First-principles data

PBE gives HfPtSi (space group F$\bar{4}$3m) a hole mass (harmonic mean over directions) of 0.416 m_e, a shear modulus (Hill average) of 65.80 GPa, a Young's modulus (Hill average) of 174.0 GPa, an elastic constant C11 of 227.6 GPa and an elastic constant C12 of 130.7 GPa. LDA predicts that CdMg4O5 (space group I-4m2) (-2.4% biaxial strain in the (001) plane) (remark: doubtful) has a hole mass (harmonic mean over directions) of 1.329 m_e. GFN1-xTB (tight binding) gives SnSi$_4$Ge$_5$ (space group Cm) a hole mass (harmonic mean over directions) of 0.164 m_e. PBEsol predicts that SiO$_2$ (space group Cmcm) (under biaxial strain of +0.5% in the (100) plane) (remark: doubtful) has a hole mass (harmonic mean over directions) of 1.847 m_e. PBE+D3 gives BaCaMg$_4$P$_4$ (space group P2/m) (under biaxial strain of +1% in the (100) plane) a hole mass (harmonic mean over directions) of 0.304 m_e. PBEsol gives MgSc$_2$GeO$_6$ (space group P2$_1$/c) (15 GPa) a hole mass (harmonic mean over directions) of 1.188 m_e. PBEsol gives cubic Cs2RbAsBr6 (space group Fm-3m, #225) (+1.5% biaxial strain in the (001) plane) a hole mass (harmonic mean over directions) of 1.071 m_e, an energy relative to the unstrained cell of 1.921 meV/atom and a mean in-plane stress, positive in tension of 0.547 GPa. PBE predicts that Sn$_2$ZrTiO$_6$ (space group R3m) has a hole mass (harmonic mean over directions) of 0.778 m_e and an energy relative to the Amm2 structure of -6.28 meV/atom. PBEsol gives Na2TaNbO6 (space group R3) (remark: doubtful) a hole mass (harmonic mean over directions) of 4.610 m_e. PBE gives Ge$_3$Si$_3$N$_8$ (space group C2) (uniaxial strain ∥ [100]: -0.5%) (remark: doubtful) a hole mass (harmonic mean over directions) of 1.415 m_e. LDA gives Zr3Si3N8 (space group R3) a hole mass (harmonic mean over directions) of 1.665 m_e. PBEsol gives HfTi$_3$O$_8$ (space group C222) (remark: doubtful) a hole mass (harmonic mean over directions) of 2.372 m_e. PBEsol predicts that MgSnV2O8 (space group Amm2) (remark: doubtful) has a hole mass (harmonic mean over directions) of 1.466 m_e. GLLB-SC predicts that CdZnSSe (space group P3m1) (under biaxial strain of -1.5% in the (11$\bar{2}$0) plane) has a hole mass (harmonic mean over directions) of 0.416 m_e. PBE gives Ga2Al3As5 (space group R3m) (-4.5% biaxial strain in the (10-10) plane, other dimensions held) a hole mass (harmonic mean over directions) of 0.187 m_e, an energy relative to the unstrained cell of 53.57 meV/atom and a mean in-plane stress, positive in tension of -8.796 GPa. LDA gives SbSI (space group Pnma) (+4.5% shear strain between [010] and [100]) a hole mass (harmonic mean over directions) of 0.420 m_e, an energy relative to the unstrained cell of 2.390 meV/atom and a shear stress of 0.610 GPa. GLLB-SC gives a sheet of BiSbGa$_2$Te$_6$ a hole mass (harmonic mean over directions) of 0.944 m_e. PBE predicts that Zn2InAl3O8 (space group R-3m) (at 12 GPa) has a hole mass (harmonic mean over directions) of 1.832 m_e. PW91 predicts that LuScSi$_2$O$_7$ (space group C2) (under biaxial strain of +1.6% in the (010) plane) (remark: doubtful) has a hole mass (harmonic mean over directions) of 2.235 m_e. LDA (VWN) gives rutile ZnF$_2$ (uniaxial strain ∥ [100]: +1.6%) (remark: doubtful) a hole mass (harmonic mean over directions) of 3.071 m_e. PBE predicts that Ga7AlN8 (space group Cm) (-1% uniaxial strain along [010]) has a hole mass (harmonic mean over directions) of 0.466 m_e, an energy relative to the unstrained cell of 1.070 meV/atom and a uniaxial stress, positive in tension of -2.864 GPa. PBEsol predicts that CsCdI$_2$Br (space group Fmmm) (remark: doubtful) has a hole mass (harmonic mean over directions) of 1.177 m_e. rev-vdW-DF2 gives SrSn$_3$O$_4$ (space group Cm) a hole mass (harmonic mean over directions) of 1.169 m_e. PBEsol gives CO$_2$ (space group P3$_2$21) (5 GPa) a hole mass (harmonic mean over directions) of 1.701 m_e.